Calculated properties

bare Mo(110), (2,4-dimethylpentadienyl)(ethylcyclopentadienyl)ruthenium adsorbed, 1.12 nm² cell / transition-state theory on optB88-vdW//r2SCAN+rVV10 (remark: not checked against measurements; crowded by its periodic images; the adsorbed molecule has a nearly broken bond) / Arrhenius activation energy of molecular desorption at 250 °C 3.58 eV / log10 of the rate constant for non-dissociative desorption in s⁻¹ at 150 °C -23.8 / log10 of the rate constant for non-dissociative desorption in s⁻¹ at 250 °C -15.6 / log10 of the rate constant for non-dissociative desorption in s⁻¹ at 350 °C -10.1 / log10 of the rate constant for non-dissociative desorption in s⁻¹ at 450 °C -6.2
bare Ru(0001), TiI4 adsorbed on a full inhibitor layer of aniline (bound by aniline → C6H6N* + ½ H2; 1.9 per nm²), 1.57 nm² cell / optB88-vdW//r2SCAN+rVV10 (remark: not checked against measurements) / molecular adsorption energy, E(surface + molecule) − E(surface) − E(molecule) -2.90 eV
non-crystalline HfO2 with 6.7 surface OH groups per square nanometer, reaction O-H* + Mo(NtBu)2(NMe2)2 → O-Mo(NtBu)(NHtBu)(NMe2)2* (Mo(NtBu)2(NMe2)2 = bis(tert-butylimido)bis(dimethylamido)molybdenum), 2.39 nm² cell, gas at 10 Pa / transition-state theory on rev-vdW-DF2//r2SCAN+rVV10 (remark: this method missed its lab check on sticking probabilities; one patch of a glass that a learned potential made; with estimated vibrations) / log10 of the surface reaction rate constant relative to the adsorbed state, k in s⁻¹, T = 250 °C 11.7
clean tungsten (110) surface, reaction HfCp(NMe2)3 → C11H22HfN3* + H* (by C-H scission; HfCp(NMe2)3 = (cyclopentadienyl)tris(dimethylamido)hafnium) at a full inhibitor layer of 1-octanethiol (bound by OctSH → C8H17S* + ½ H2; 6.1 per nm²), 1.48 nm² cell, gas at 10 Pa / transition-state theory on r2SCAN+rVV10 (remark: not checked against measurements; from a constrained structure, not a true saddle; the inhibitors move aside, over an unknown barrier; with estimated vibrations) / log10 of the pre-exponential factor for the reaction from the adsorbed state in s⁻¹ at 250 °C 8.2 / log10 of the surface reaction rate constant relative to the adsorbed state, k in s⁻¹, T = 250 °C -116.1
amorphous SiO2 with 4.1 OH per nm², dicarbonyl(methylcyclopentadienyl)(nitrosyl)molybdenum adsorbed on a full inhibitor layer of (dimethylamino)trimethylsilane (bound by SiMe3(NMe2) + H* → SiC3H9* + C2H7N; 2.8 per nm²), less one molecule per cell,, 1.45 nm² cell / rev-vdW-DF2//r2SCAN+rVV10 (remark: not checked against measurements; one patch of a glass that a learned potential made; the slab has a lower form) / molecular adsorption energy, E(surface + molecule) − E(surface) − E(molecule) -0.66 eV
bare TiC(100) versus amorphous SiO2 with 4.1 OH per nm², initial uptake of MoOCl4 with no inhibitor, precursor at 10 Pa / transition-state theory on r2SCAN+rVV10 (no better than guessing on published processes) (remark: this method missed its lab check on sticking probabilities; first steps on ideal surfaces, not a film's selectivity; one patch of a glass that a learned potential made; the slab has a lower form; this approach missed its lab check on selectivity; uptake on TiC(100) may be too high) / lg of the uptake rate on TiC(100) relative to that on SiO2, at 250 °C 1.2 / lg of the uptake rate on TiC(100) relative to that on SiO2, at 400 °C 1.8 / lg of the uptake rate on TiC(100) relative to that on SiO2, at 550 °C 2.3
clean copper (111) surface, reaction [C6H5N]H* + HfCp(OMe)3 → [C6H5N]Hf(C5H5)(OMe)2* + MeOH (HfCp(OMe)3 = (cyclopentadienyl)trimethoxohafnium) at a full inhibitor layer of aniline (bound by aniline → C6H6N* + ½ H2; 5.4 per nm²), less one molecule per cell,, 1.48 nm² cell, gas at 10 Pa / transition-state theory on optB88-vdW//r2SCAN+rVV10 (remark: not checked against measurements; with estimated vibrations) / log10 of the surface reaction rate constant relative to the adsorbed state, k in s⁻¹, T = 250 °C -15.8
amorphous WO3 with 4.1 OH per nm² (a model of tungsten's native oxide), reaction O-[C6H11]* + MoO2Cl2 → O-MoOCl2(O[C6H11])* at a full inhibitor layer of 3-hexyne (bound by hexyne + H* → C6H11*; 2.7 per nm²), 1.46 nm² cell, gas at 10 Pa / transition-state theory on optB88-vdW//r2SCAN+rVV10 (remark: not checked against measurements; a surface atom is drawn up, over an unknown barrier; from a constrained structure, not a true saddle; its electronic state is in doubt; one patch of a glass that a learned potential made; with estimated vibrations) / log10 of the surface reaction rate constant relative to the adsorbed state, k in s⁻¹, T = 400 °C -8.6